crystal; symmetry; theory; volume [Å³/atom]
CdZnSSe; Pmc21; PET-MAD-S 1.6+D3(BJ) (machine-learned potential); 23
triclinic ordered In₆P₃As₁.₅Sb₀.₅Bi; P1; DFT-PBEsol; 29
hexagonal N6 Nb5 V1; P6̄; DFT-PBEsol; 11
orthorhombic ordered Ta₀.₅Nb₀.₅WO₄; Cmm2; DFT-PBE; 12
TeSe11; C2; r2SCAN+D3(BJ); 28
monoclinic Bi1 Sb3 Se1 Te5; Cm; PET-MAD-S 1.6+D3(BJ) (machine-learned potential); 32
orthorhombic ordered Ti₀.₇₅Zr₀.₂₅O₂; Amm2; DFT-PBEsol; 11
cubic Al1 Mg2 O6 Ta1; Fm3̄m; DFT-PBE; 11